1. ZrMnNi2Ga2 in P-3m1: DFT (r2SCAN) magnetic moment 0.00 Bohr magnetons per atom
2. Ge<sub>2</sub>O in Immm: r²SCAN+U magnetic moment 0.00 Bohr magnetons per atom
3. SrLaGaReO6 in R3: hybrid DFT (HSE06) magnetic moment 0.15 Bohr magnetons per atom
4. Ta3O4N in P-3c1: DFT (r2SCAN) magnetic moment 0.00 Bohr magnetons per atom
5. NaMn2P2 in P-3m1: DFT (r2SCAN) magnetic moment 0.00 Bohr magnetons per atom
6. Cr<sub>2</sub>ScAs<sub>2</sub> in I4/mmm: r²SCAN+rVV10 magnetic moment 0.00 Bohr magnetons per atom
7. Os<sub>2</sub>Ca<sub>2</sub>O<sub>7</sub> in Imm2: DFT (r2SCAN) magnetic moment 0.00 Bohr magnetons per atom
8. MnHoPS in P2<sub>1</sub>/m: r²SCAN+rVV10 (remark: 4f moments left out) magnetic moment 0.00 Bohr magnetons per atom
9. ErYO<sub>6</sub>Se in P2<sub>1</sub>/m: r²SCAN+rVV10 (remark: 4f moments left out) magnetic moment 0.00 Bohr magnetons per atom
10. TiPt6Cu5 in Cmmm: DFT (r2SCAN) magnetic moment 0.00 Bohr magnetons per atom
11. MoCrFeO<sub>6</sub> in P2<sub>1</sub>/c: r²SCAN+U magnetic moment 0.00 Bohr magnetons per atom
12. TaCsS<sub>4</sub> in Cm: hybrid DFT (HSE06) magnetic moment 0.00 Bohr magnetons per atom
13. Al<sub>4</sub>SiC<sub>2</sub> in P6<sub>3</sub>/mmc: DFT (r2SCAN) magnetic moment 0.00 Bohr magnetons per atom
14. Mg7B in P-3m1: DFT (r2SCAN) magnetic moment 0.00 Bohr magnetons per atom
15. BaAuGaSe3 in C2/m: DFT (r2SCAN) magnetic moment 0.00 Bohr magnetons per atom
16. V<sub>3</sub>Se<sub>5</sub> in P6<sub>3</sub>/mmc: r²SCAN+rVV10 (remark: the magnetic order is undecided) magnetic moment 0.62 Bohr magnetons per atom
17. ZnSr<sub>2</sub>O<sub>3</sub> in Pnma: DFT (r2SCAN) magnetic moment 0.00 Bohr magnetons per atom
18. CuNi<sub>2</sub>C<sub>2</sub> in P-3m1: DFT (r2SCAN) (remark: the magnetic order is undecided) magnetic moment 0.00 Bohr magnetons per atom
19. RuAu<sub>2</sub>O<sub>5</sub> in Cmmm: DFT (r2SCAN) magnetic moment 0.00 Bohr magnetons per atom
20. Sn<sub>12</sub>Fe<sub>4</sub>LaCa<sub>3</sub> in Pm-3n: DFT (r2SCAN) magnetic moment 0.00 Bohr magnetons per atom
21. In<sub>3</sub>YO<sub>3</sub> in Cmc2<sub>1</sub>: DFT (r2SCAN) magnetic moment 0.00 Bohr magnetons per atom
22. HfGaSbO<sub>6</sub> in Pc: r²SCAN+rVV10 magnetic moment 0.00 Bohr magnetons per atom
23. zirconium digermanide (ZrGe<sub>2</sub>) in Fddd: DFT (r2SCAN) magnetic moment 0.00 Bohr magnetons per atom
24. CuPtS2 in P42/mmc: r²SCAN+rVV10 magnetic moment 0.00 Bohr magnetons per atom
25. marcasite FeTe2 in Pnnm: r²SCAN+rVV10 magnetic moment 0.00 Bohr magnetons per atom
26. V<sub>3</sub>Zn<sub>2</sub>O<sub>8</sub> in P6<sub>3</sub>mc: hybrid DFT (HSE06) (remark: the magnetic order is undecided) magnetic moment 0.23 Bohr magnetons per atom
27. NbTi<sub>2</sub>O<sub>5</sub> in Pca2<sub>1</sub>: r²SCAN+U (remark: the magnetic order is undecided) magnetic moment 0.00 Bohr magnetons per atom
28. strontium orthosilicate (Sr<sub>2</sub>SiO<sub>4</sub>) in I4/mmm: DFT (r2SCAN) magnetic moment 0.00 Bohr magnetons per atom
29. NaCs<sub>3</sub>Ge<sub>4</sub> in Pnma: hybrid DFT (HSE06) magnetic moment 0.00 Bohr magnetons per atom
30. AuHg<sub>3</sub>Si<sub>2</sub>OF<sub>13</sub> in P1: HSEsol magnetic moment 0.00 Bohr magnetons per atom
31. MnAgSbO<sub>4</sub>F<sub>2</sub> in P2<sub>1</sub>/c: r²SCAN+U+rVV10 magnetic moment 0.00 Bohr magnetons per atom
32. Mg14Cd4Ni3O21 in C2/m: r²SCAN+U (remark: the magnetic order is undecided) magnetic moment 0.14 Bohr magnetons per atom